compound & space group & case & theory & result \\
\hline
rock-salt BaTe & Fm-3m & -2% biaxial strain in the (110) plane & DFT (LDA) & hole mass (harmonic mean over directions) 0.344 m_e; energy relative to the unstrained cell 6.999 meV/atom; mean in-plane stress, positive in tension -1.398 GPa \\
orthorhombic hafnium tin oxide (HfSn$_3$O$_8$) & Immm & - & DFT-PBEsol & hole mass (harmonic mean over directions) 1.561 m_e; shear modulus (Hill average) 90.75 GPa; Young's modulus (Hill average) 236.4 GPa; highest zone-centre vibration of the computed cell 761.6 cm⁻¹; energy of mixing from SnO2 and HfO2 in the P42/mnm structure 16.40 meV/atom; Poisson's ratio (Hill average) 0.302 \\